{"compound": "Sc3InN4(11-20) surface", "space_group": "R-3m", "system": "film 8.0 angstroms in thickness", "method": "PBEsol", "mean distance to the nearest neighbour [Å]": 2.142, "distance between the film's outermost nuclei [Å]": 6.512, "shortest distance between two atoms [Å]": 2.049}
{"compound": "CuTe (copper(II) telluride)", "space_group": "Fm-3m", "system": "(110) slab, film 5.7 angstroms in thickness", "method": "PBEsol", "mean distance to the nearest neighbour [Å]": 2.627, "distance between the film's outermost nuclei [Å]": 3.732, "shortest distance between two atoms [Å]": 2.587}
{"compound": "MgIn2Sb", "space_group": "Cm", "system": "(010) surface, 10.3 Å film", "method": "PBEsol", "mean distance to the nearest neighbour [Å]": 3.028, "distance between the film's outermost nuclei [Å]": 8.827, "shortest distance between two atoms [Å]": 2.883}
{"compound": "tetragonal gamma-lithium aluminum oxide(001) surface", "system": "film 14.1 angstroms in thickness", "method": "PBEsol", "mean distance to the nearest neighbour [Å]": 1.776, "distance between the film's outermost nuclei [Å]": 12.69, "shortest distance between two atoms [Å]": 1.668}
{"compound": "Co3Al(111) surface", "space_group": "Pm-3m", "system": "film 6.1 angstroms in thickness", "method": "PBEsol", "mean distance to the nearest neighbour [Å]": 2.455, "distance between the film's outermost nuclei [Å]": 4.330, "shortest distance between two atoms [Å]": 2.443}
{"compound": "wurtzite-derived magnesium germanium nitride(100) surface", "system": "film 13.7 angstroms in thickness", "method": "PBEsol", "mean distance to the nearest neighbour [Å]": 1.875, "distance between the film's outermost nuclei [Å]": 12.11, "shortest distance between two atoms [Å]": 1.755}
{"compound": "CrCo3O8", "space_group": "R-3m", "system": "atomically thin sheet, 1L", "method": "PBE+D3(BJ)", "mean distance to the nearest neighbour [Å]": 1.878, "height between the outermost atoms [Å]": 1.917, "lattice constant a [Å]": 5.627}
{"compound": "InGaSbAs(11-20) surface", "space_group": "R3m", "system": "film 6.5 angstroms in thickness", "method": "PBEsol", "mean distance to the nearest neighbour [Å]": 2.541, "distance between the film's outermost nuclei [Å]": 4.856, "shortest distance between two atoms [Å]": 2.420}
{"compound": "FeB-type TiSi", "space_group": "Pnma", "system": "(001) surface, 5.0 Å film", "method": "PBEsol", "mean distance to the nearest neighbour [Å]": 2.454, "distance between the film's outermost nuclei [Å]": 4.302, "shortest distance between two atoms [Å]": 2.372}
{"compound": "Sc4Se2TeS3", "system": "sheet", "method": "PBEsol", "mean distance to the nearest neighbour [Å]": 2.588, "height between the outermost atoms [Å]": 6.373, "lattice constant a [Å]": 3.766, "lattice constant b [Å]": 6.504, "mean distance from Te to its 3 nearest neighbours [Å]": 2.795, "mean distance from S to its 3 nearest neighbours [Å]": 2.623}
{"compound": "Zn5SeTe4(11-20) surface", "space_group": "R3m", "system": "film 4.2 angstroms in thickness", "method": "r²SCAN", "mean distance to the nearest neighbour [Å]": 2.511, "distance between the film's outermost nuclei [Å]": 2.671, "shortest distance between two atoms [Å]": 2.374}
{"compound": "AuCu2Sn(100) surface", "space_group": "Ama2", "system": "film 8.7 angstroms in thickness", "method": "PBEsol", "mean distance to the nearest neighbour [Å]": 2.623, "distance between the film's outermost nuclei [Å]": 6.879, "shortest distance between two atoms [Å]": 2.534}
{"compound": "WSeTe", "space_group": "Pm", "system": "atomically thin sheet, 1L", "method": "r2SCAN+D3(BJ)", "mean distance to the nearest neighbour [Å]": 2.594, "height between the outermost atoms [Å]": 3.645, "lattice constant a [Å]": 3.422, "lattice constant b [Å]": 5.914}
{"compound": "InB3P2Sb2(11-20) surface", "space_group": "R3m", "system": "film 9.3 angstroms in thickness", "method": "r²SCAN", "mean distance to the nearest neighbour [Å]": 2.115, "distance between the film's outermost nuclei [Å]": 8.423, "shortest distance between two atoms [Å]": 1.866}
{"compound": "FeCoPt2(110) surface", "space_group": "Pmmm", "system": "film 4.4 angstroms in thickness", "method": "PBE", "mean distance to the nearest neighbour [Å]": 2.564, "distance between the film's outermost nuclei [Å]": 2.344, "shortest distance between two atoms [Å]": 2.525}
{"compound": "InGaNAs(11-20) surface", "space_group": "P3m1", "system": "film 3.7 angstroms in thickness", "method": "PBE", "mean distance to the nearest neighbour [Å]": 2.095, "distance between the film's outermost nuclei [Å]": 3.053, "shortest distance between two atoms [Å]": 1.879}
{"compound": "LuReNiAl(110) surface", "space_group": "F-43m", "system": "film 8.9 angstroms in thickness", "method": "PBEsol", "mean distance to the nearest neighbour [Å]": 2.548, "distance between the film's outermost nuclei [Å]": 8.386, "shortest distance between two atoms [Å]": 2.425}
{"compound": "PtPdSi2(100) surface", "space_group": "Pmn21", "system": "film 3.6 angstroms in thickness", "method": "PBEsol", "mean distance to the nearest neighbour [Å]": 2.407, "distance between the film's outermost nuclei [Å]": 2.569, "shortest distance between two atoms [Å]": 2.407}
{"compound": "B20 chromium monosilicide(001) surface", "system": "film 9.2 angstroms in thickness", "method": "PBE", "remark": "doubtful", "mean distance to the nearest neighbour [Å]": 2.365, "distance between the film's outermost nuclei [Å]": 7.758, "shortest distance between two atoms [Å]": 2.326}
{"compound": "NbW", "space_group": "Cmme", "system": "(010) surface, 6.9 Å film", "method": "PBE", "mean distance to the nearest neighbour [Å]": 2.752, "distance between the film's outermost nuclei [Å]": 4.612, "shortest distance between two atoms [Å]": 2.705}
{"compound": "InGaPAs(11-20) surface", "space_group": "R3m", "system": "film 6.1 angstroms in thickness", "method": "LDA", "mean distance to the nearest neighbour [Å]": 2.413, "distance between the film's outermost nuclei [Å]": 4.784, "shortest distance between two atoms [Å]": 2.330}
{"compound": "LaIrSi3(100) surface", "space_group": "I4mm", "system": "film 6.4 angstroms in thickness", "method": "PBEsol", "mean distance to the nearest neighbour [Å]": 2.514, "distance between the film's outermost nuclei [Å]": 4.374, "shortest distance between two atoms [Å]": 2.309}
{"compound": "A15 tungsten(111) surface", "system": "film 5.5 angstroms in thickness", "method": "PBEsol", "mean distance to the nearest neighbour [Å]": 2.592, "distance between the film's outermost nuclei [Å]": 3.845, "shortest distance between two atoms [Å]": 2.582}
{"compound": "Ge4Si3C", "space_group": "P3m1", "system": "(11-20) surface, 9.5 Å film", "method": "PBE", "mean distance to the nearest neighbour [Å]": 2.237, "distance between the film's outermost nuclei [Å]": 8.555, "shortest distance between two atoms [Å]": 1.883}
{"compound": "Ru2CoNi(110) surface", "space_group": "Pmmm", "system": "film 4.2 angstroms in thickness", "method": "PBEsol", "mean distance to the nearest neighbour [Å]": 2.443, "distance between the film's outermost nuclei [Å]": 2.066, "shortest distance between two atoms [Å]": 2.405}
{"compound": "TaNbAs4(010) surface", "space_group": "Cm", "system": "film 8.4 angstroms in thickness", "method": "r²SCAN", "mean distance to the nearest neighbour [Å]": 2.560, "distance between the film's outermost nuclei [Å]": 7.104, "shortest distance between two atoms [Å]": 2.450}
{"compound": "Ga3AlIn2N6(10-10) surface", "space_group": "P31m", "system": "film 14.8 angstroms in thickness", "method": "PBEsol", "mean distance to the nearest neighbour [Å]": 1.936, "distance between the film's outermost nuclei [Å]": 13.09, "shortest distance between two atoms [Å]": 1.845}
{"compound": "cubic silver(I) oxide(111) surface", "space_group": "Pn-3m", "system": "film 11.1 angstroms in thickness", "method": "PBE", "mean distance to the nearest neighbour [Å]": 2.082, "distance between the film's outermost nuclei [Å]": 9.702, "shortest distance between two atoms [Å]": 2.048}
{"compound": "Zn2SeS", "space_group": "P3m1", "system": "(11-20) surface, 3.9 Å film", "method": "r²SCAN", "mean distance to the nearest neighbour [Å]": 2.293, "distance between the film's outermost nuclei [Å]": 2.451, "shortest distance between two atoms [Å]": 2.244}
{"compound": "CuBiOTe", "space_group": "P4/nmm", "system": "(100) surface, 6.0 Å film", "method": "PBEsol", "mean distance to the nearest neighbour [Å]": 2.355, "distance between the film's outermost nuclei [Å]": 4.459, "shortest distance between two atoms [Å]": 2.155}
{"compound": "GeSiO4(001) surface", "space_group": "P21", "system": "film 7.1 angstroms in thickness", "method": "PBE", "mean distance to the nearest neighbour [Å]": 1.649, "distance between the film's outermost nuclei [Å]": 6.791, "shortest distance between two atoms [Å]": 1.637}
{"compound": "4H-gallium(II) selenide", "system": "atomically thin sheet, 3 layers thick", "method": "PBE+D3(BJ)", "mean distance to the nearest neighbour [Å]": 2.461, "height between the outermost atoms [Å]": 20.72, "mean spacing of the layers [Å]": 7.956}